Calculated properties

Compound; System; Functional; Remark; Result
(101) boundary between two Pca21 Hf₀.₅Zr₀.₅O₂ domains whose polarizations differ by 90° and meet head to tail; a twin that exchanges a and c, by the operation (c,-b,a), cations ordered in planes that alternate along b; HSE06 on r²SCAN+rVV10 geometries; not checked against measurements; "DW energy 571.6 mJ/m²; coherent domain-wall motion barrier per step, with O kept in its cation tetrahedron 70.0 mJ/m²"
the 180° domain wall on (100) in polar orthorhombic (Pca21) ZrO2; with the tetragonal pattern kept and the polar layers shifted by half a cell, strained across the polar axis by +1.5% along a and 0% along b; LDA on r²SCAN+rVV10 geometries; not checked against measurements; DW energy 427.8 mJ/m²
(010)-oriented 180° domain boundary in polar orthorhombic HfO₂, space group Pca2_1; with the tetragonal pattern reversed and the polar layers shifted by half a cell, at -1% biaxial strain across the polar axis; r²SCAN+rVV10; "not checked against measurements; the cell's two walls differ; a lower form on the path isn't counted"; "DW energy 357.9 mJ/m²; coherent domain-wall motion barrier per step, with O kept in its cation tetrahedron 550.2 mJ/m²; critical electric field for barrier-free sideways motion of the whole domain boundary at 0 K, with no O leaving its cation tetrahedron 42 MV/cm"
180° domain wall on the (101̄0) plane in wurtzite GaN; the zigzag inversion boundary IDB*, at -4% biaxial strain across the polar axis; r²SCAN+rVV10; not checked against measurements; "DW energy 424.7 mJ/m²; barrier to domain-wall propagation by one step, whole wall moving together 797.6 mJ/m²; field needed to eliminate the energy barrier to moving the whole wall at 0 K 36 MV/cm; ΔP between the adjacent domains 304.4 μC cm⁻²"